Simulation summary

Task: estimate the ωB97M-V//r²SCAN+rVV10 with a CCSD(T) cluster correction result for the etch step (*O)3SiH + H2O(g) → (*O)2SiH(OH) + *OH (H2O breaking the Si-O back bond) on OH-terminated α-cristobalite SiO2(101) (4.9 single silanols/nm²) (lateral cell area of 1.63 nm²) (remark: r2SCAN+rVV10 missed its lab check on barriers).
Answer: barrier height measured from the adsorbed state 2.00 eV, ETS relative to the separated reactants 1.38 eV and activation energy of the reverse reaction 0.93 eV

Task: estimate the optB88-vdW//r²SCAN+rVV10 result for the reaction Si-H* + Si(nPr)(OMe)3 → Si-OMe* + SiH(nPr)(OMe)2 (Si(nPr)(OMe)3 = trimethoxy(propyl)silane) on Si(100)-(2×1):H with one H per dimer atom (lateral cell area: 1.18 nm²) (remark: r2SCAN+rVV10 missed its lab check on barriers).
Answer: barrier height measured from the adsorbed state 1.32 eV and apparent activation energy relative to the separated reactants 0.61 eV